Calculated properties

Task: estimate the r²SCAN (on a learned potential's structures, which DFT didn't relax again where its forces were small, with any size correction from that potential's own relaxations) result for double perovskite strontium aluminum tantalate [Fm3̄m, #225] (ion: Cu, by: interstitial, directions: 1).
Answer: Cu interstitial migration barrier 1.35 eV

Task: estimate the DFT-r2SCAN result for Ti₃In₂N₂ [P3̄m1, #164] (remark: the magnetic order is undecided).
Answer: maximum local moment m_max 0.09 μ_B, spontaneous magnetization 0.04 T, absolute DOS spin polarization at E_F 11 % and min(E_non-FM) − E_FM 1 meV per magnetic atom

Q: What does r²SCAN+rVV10 give for TlYO2Br2 [Immm]?
A: The formation energy is -1.92 eV per atom.

Task: estimate the DFT-r2SCAN result for rhodium orthovanadate (RhVO₄) [Cmcm, #63].
Answer: mean atomic volume 12.0 A^3/atom